{"compound": "4H-SiC", "space_group": "P63mc", "system": "F on C's site next to Ge on Si's site, 4H polytype, charge 0, spin 1/2, on the hexagonal site of Si and the quasi-cubic site of C, about C1 symmetry, nucleus: Ge with 3 C at 1.95 to 2.06 Å, part of the defect, 3.53 Å from the atom with the most spin", "method": "HSE06", "remark": "rough, as it's sensitive to the k-mesh; the isotropic part lacks core polarization", "a_iso(⁷³Ge) [MHz]": -2.93, "⁷³Ge dipolar hyperfine constant T (A∥ = a_iso + 2T) [MHz]": -0.32}
{"compound": "diamond-cubic germanium", "space_group": "Fd-3m", "system": "Pt substitutional (Pt_Ge), at the measured lattice, charge -1, spin 1/2, about Cs symmetry, nucleus: Ge with 4 Ge at 2.45 Å, 6.26 Å from the atom with the most spin, mean of 2 alike", "method": "HSE06", "remark": "sensitive to the k-mesh; rough, as it's sensitive to the k-mesh; the isotropic part lacks core polarization", "a_iso(⁷³Ge) [MHz]": -6.16, "⁷³Ge dipolar hyperfine constant T (A∥ = a_iso + 2T) [MHz]": -0.65}
{"compound": "rutile GeO2", "space_group": "P42/mnm", "system": "Tc on Ge's site, charge -1, spin 1, about D2h symmetry, nucleus: Ge with 6 O at 1.83 to 1.93 Å, 2.9 Å from the atom with the most spin, mean of 2 alike", "method": "r2SCAN on HSE06 geometries", "remark": "the isotropic part lacks core polarization", "a_iso(⁷³Ge) [MHz]": 5.86, "⁷³Ge dipolar hyperfine constant T (A∥ = a_iso + 2T) [MHz]": 0.10}
{"compound": "zinc-blende SiGe", "space_group": "F-43m", "system": "Ni on Si's site, an ordered alloy, charge -2, spin 1, about C3v symmetry, nucleus: Ge with 1 Ni at 2.33 Å and 3 Si at 2.39 to 2.41 Å, 2.33 Å from the atom with the most spin, mean of 3 alike", "method": "r2SCAN on HSE06 geometries", "remark": "the isotropic part lacks core polarization", "a_iso(⁷³Ge) [MHz]": -34.2, "⁷³Ge dipolar hyperfine constant T (A∥ = a_iso + 2T) [MHz]": -2.18}
{"compound": "A-type lanthanum sesquioxide", "system": "complex of a Ge atom occupying a La lattice site and the O self-interstitial (Ge_La–O_i), charge 0, spin 1/2, about C1 symmetry, nucleus: Ge with 4 O at 1.76 to 1.78 Å, part of the defect, 3.1 Å from the atom with the most spin", "method": "HSE06", "remark": "this charge is never the stable one; the isotropic part lacks core polarization", "a_iso(⁷³Ge) [MHz]": 9.12, "⁷³Ge dipolar hyperfine constant T (A∥ = a_iso + 2T) [MHz]": 0.18}
{"compound": "baddeleyite (zirconium(IV) oxide)", "system": "complex of a Ge atom occupying a Zr lattice site and a Ge atom occupying a Zr lattice site (Ge_Zr–Ge_Zr), charge -1, spin 1/2, about C1 symmetry, nucleus: Ge with 5 O at 1.85 to 1.97 Å, part of the defect, 4.15 Å from the atom with the most spin", "method": "r2SCAN on HSE06 geometries", "remark": "this charge is never the stable one; the isotropic part lacks core polarization", "a_iso(⁷³Ge) [MHz]": -3.20, "⁷³Ge dipolar hyperfine constant T (A∥ = a_iso + 2T) [MHz]": -0.07}
{"compound": "wurtzite aluminium nitride", "space_group": "P6_3mc", "system": "complex of a Ge atom occupying an Al lattice site and a vacancy on the N sublattice (Ge_Al–V_N), charge +1, spin 1/2, about Cs symmetry, nucleus: Ge with 3 N at 1.93 Å, part of the defect and with the most spin", "method": "PBEsol on HSE06 geometries", "remark": "the isotropic part lacks core polarization", "a_iso(⁷³Ge) [MHz]": -395, "⁷³Ge dipolar hyperfine constant T (A∥ = a_iso + 2T) [MHz]": -8.23}
{"compound": "elemental silicon-I", "system": "complex of a Ge substitutional and a Te substitutional (Ge_Si–Te_Si), charge +1, spin 1/2, about C3v symmetry, nucleus: Ge with 3 Si at 2.37 to 2.38 Å and 1 Te at 2.73 Å, part of the defect and with the most spin", "method": "DD-PBE0 on HSE06 geometries", "remark": "probably depends on the cell's size; sensitive to the k-mesh; rough, as it's sensitive to the k-mesh; the isotropic part lacks core polarization", "a_iso(⁷³Ge) [MHz]": -1.11, "⁷³Ge dipolar hyperfine constant T (A∥ = a_iso + 2T) [MHz]": -4.21}